First-principles data

Sb2 Se2 Te1 in No. 166, freestanding sheet, 1L / HSEsol / CBM depth below vacuum: 4.62 eV
double perovskite Ba2ZnMoO6, (110) slab, 11.6 Å thick layer / DFT (r2SCAN) / CBM depth below vacuum: 3.48 eV
B1 P1, Al substitutional on B (Al_B) in a sheet, 1/16 substitution / DFT (PBE) / CBM depth below vacuum: 4.14 eV
ordered In0.5Ga0.5S in No. 164, freestanding sheet, layer count 3 / PBE+D3(BJ) (remark: doubtful) / CBM depth below vacuum: 4.57 eV
ordered In0.25Ga0.75Se in No. 8, freestanding sheet, layer count 2 / HSE06@PBE (remark: doubtful) / CBM depth below vacuum: 4.03 eV
Al2 B1 N3 in No. 36, (100) slab, 13.4 Å thick layer / DFT-LDA / CBM depth below vacuum: 2.35 eV
ordered BiBr1.5I1.5, freestanding sheet / LAK (remark: doubtful) / CBM depth below vacuum: 3.86 eV
H1 Li1 O1 in No. 129, freestanding sheet, 1L / PBE+D3(BJ) / CBM depth below vacuum: 1.17 eV
ordered Sn0.5Ge0.5HfO3, freestanding sheet / optB88-vdW (remark: doubtful) / CBM depth below vacuum: 2.42 eV
C2 Si1 Ti1 in No. 156, (11-20) slab, 8.1 Å thick layer / HSEsol / CBM depth below vacuum: 3.00 eV
CuPt-ordered In0.5Ga0.5P in No. 160, (11-20) slab, 10.0 Å thick layer / DFT (PBEsol) / CBM depth below vacuum: 4.30 eV
periclase (MgO), (001) slab, 6.3 Å thick layer / WC / CBM depth below vacuum: 1.64 eV [experiment: MgO (Fm-3m): electron affinity = 1 eV]
Mg1 O3 Si1 in No. 12, (100) slab, 12.3 Å thick layer / HSE06@PBE / CBM depth below vacuum: 2.62 eV
Al2 C1 Te1 in No. 160, (11-20) slab, 10.8 Å thick layer / PBE0 / CBM depth below vacuum: 3.39 eV
α-quartz SiO2 in P3121, (0001) surface, 12.7 Å film / DFT (PBEsol) / CBM depth below vacuum: 4.63 eV [experiment: SiO2 (phase not stated): electron affinity = 0.9 eV]
As1 Bi1 Ga1 In1 in No. 156, (11-20) slab, 8.7 Å thick layer / DFT (PBEsol) / CBM depth below vacuum: 3.76 eV
WMoN2 in P3m1, (11-20) surface, 5.9 Å film / DFT (PBE) / CBM depth below vacuum: 4.07 eV
SnGe3 in P3m1, (11-20) surface, 6.3 Å film, hydrogen-capped / DFT (PBE) / CBM depth below vacuum: 3.32 eV
Sb1 Sc1 Se2 Te1 in No. 160, freestanding sheet, 1L / vdW-DF-cx (remark: doubtful) / CBM depth below vacuum: 3.83 eV
Sb2 Se1 Te2 in No. 160, freestanding sheet, 1L / HSE06@PBE (remark: doubtful) / CBM depth below vacuum: 3.82 eV
Ag4 O4 W1 in No. 139, (001) slab, 7.3 Å thick layer / revTPSS / CBM depth below vacuum: 4.85 eV
ordered Ga0.75Al0.25As0.75Sb0.25 in No. 156, (11-20) slab, 10.3 Å thick layer / PBE+D4 / CBM depth below vacuum: 3.83 eV
Ge3 O9 Sb2, Al substitutional on Ge (Al_Ge) in a sheet, 1/6 substitution / DFT (PBEsol) / CBM depth below vacuum: 6.08 eV
BiSbS3 in R3m, sheet, 2 layers / PBE+D3(BJ) (remark: doubtful) / CBM depth below vacuum: 5.28 eV